In the lab, NiB (Cmcm) at ambient pressure shows a band gap of 0 eV (metallic, no gap). We ran r2SCAN on orthorhombic nickel monoboride (NiB) (space group Cmcm) (under an applied pressure of 12 GPa) and found that its theoretical energy gap is 0.00 eV.